Computed values

*C2H5 → *C2H4 + *H over Mo(110) was studied in r2SCAN+rVV10//rev-vdW-DF2 (remark: the same calculation in rev-vdW-DF2 missed its lab check), where its E_TS − E_IS, with the adsorbed reactant as initial state equals 0.33 eV.
the reaction CH3NC(CH3)(O)NCH3* → CH3NC(CH3)O* + CH3N* on Ru(0001) was studied in r2SCAN+rVV10//rev-vdW-DF2 (remark: the same calculation in rev-vdW-DF2 missed its lab check), where its E_TS − E_IS, with the adsorbed reactant as initial state equals 0.29 eV.